α-krypton difluoride, at 0.5 GPa
functional: DD-RSH-CAM
calculated direct band gap: 8.985 eV

BaGa2B2S7 (R32)
functional: HSE
calculated direct band gap: 2.897 eV

Pb2MgCdSn2Se6 (C2, monoclinic)
functional: HSE
calculated direct band gap: 0.926 eV

Sr3PbTi2O9 (P-3m1), on the lattice of Sr3PbSn2O9
functional: HSE
calculated direct band gap: 3.372 eV
50th-percentile optical transition energy: 7.438 eV

W2Mo2Se3Te5 (P3m1, trigonal), -4.5% biaxial strain in the (0001) plane
functional: HSE06@PBE
calculated direct band gap: 1.288 eV

Ga5Sb2AsTe3 (Pmm2, orthorhombic), on the lattice of Ga5Sb2AsSe3
functional: HSE
calculated direct band gap: 0.839 eV

C10H6O6 (C2/c), at 6 GPa
functional: vdW-DF
calculated direct band gap: 2.195 eV

PbGaBO4 (Pnma, orthorhombic)
functional: GGA-PBEsol
calculated direct band gap: 3.234 eV

Ga4TeSeS2, sheet, -0.75% uniaxial strain along a shortest lattice vector
functional: HSE06+D3(BJ)
calculated direct band gap: 2.387 eV

Na2BrI (R-3m)
functional: PBEsol+D3
calculated direct band gap: 3.523 eV

In3GaSe3S (Cm, monoclinic), -1% biaxial strain in the (100) plane
functional: r2SCAN+D3(BJ)
calculated direct band gap: 1.212 eV

Sr3Al3Si2VO14 (P321, trigonal)
functional: HSE
calculated direct band gap: 3.493 eV

calcite-type aluminum orthoborate (R-3c, rhombohedral)
functional: RS-DDH
calculated direct band gap: 9.388 eV
50th-percentile optical transition energy: 17.42 eV

LiHfIrSn (F-43m)
functional: DD-PBE0
calculated direct band gap: 2.588 eV

C5H7Cl2N5 (Pnma, orthorhombic)
functional: HSE06+D3
calculated direct band gap: 3.984 eV

spinel titanium disulfide
functional: GFN1-xTB (tight binding)
calculated direct band gap: 0.276 eV